1. AlGa$_2$InO$_6$ (space group C2/c): r²SCAN density 5.69 g/cm³, energy above competing phases 38 meV/atom, cohesive energy 5.17 eV/atom